Computed values

Task: estimate the r2SCAN+rVV10 result for the band of the bend of OH bonded to Hf and Si (mixed with the Si-O stretch of OH bonded to Si; bend of OH bonded to Si; the higher in wavenumber of 2 such; 2 modes per cell) at the reacting site before the step Hf-O-H* + TiCl4 → Hf-O-TiCl3* + HCl (earlier: HfCl4 binds at O-H and loses Cl as HCl, then H2O replaces the grafted group's Cl with OH, releasing HCl (three times)) on α-cristobalite SiO2(101) slab bearing 4.9 single silanols (≡Si-OH) per square nanometer of surface (in-plane cell area of 1.6 nm²) (remark: not checked against measurements).
Answer: infrared intensity (per cell, field normal to the surface) 25 km/mol

Q: What does rev-vdW-DF2 give for the band of the antisymmetric deformation of CH3 bonded to C (4 modes per cell) at the reacting site after the step ZnEt* → Zn* + Et* (earlier: ZnEt2 dissociates at its bond to Et) on pristine Ru(0001) slab (in-plane cell area of 1.0 nm²) (remark: not checked against measurements; the product may have lower forms)?
A: The infrared intensity (per cell, field normal to the surface) is 3.5 km/mol.

Q: What does DFT (PBEsol) give for the band of the rock of SiH2 bonded to Ge and Si (mixed with the rock of SiH3 bonded to Si; one mode per cell) at the reacting site after the step Si2H6(g) → Si2H5* + H* (at two bonded surface atoms (bare Si and bare Ge)) on Si(110) covered with hydrogen except at the reacting site (in-plane cell area of 1.3 nm²) (remark: not checked against measurements; the product may have lower forms; less sure, as it couples to atoms that were held; rough, from few k-points)?
A: The infrared intensity (per cell, summed over both in-plane directions) is 4.1 km/mol.

Task: estimate the DFT (PBEsol) result for the band of the antisymmetric Zn-O stretch of O bonded to Hf and two Zn (one mode per cell) at the reacting site before the step O-H* + O-HfCl3* → (O)2HfCl2* + HCl (earlier: HfCl4 binds at O-H and loses Cl as HCl) on amorphous InGaZnO4 with 6.9 OH per nm² (1.2 nm² cell) (remark: not checked against measurements; one small patch, and a learned potential made the glass; less sure, as it couples to atoms that were held; rough, from few k-points).
Answer: infrared intensity (per cell, summed over both in-plane directions) 110 km/mol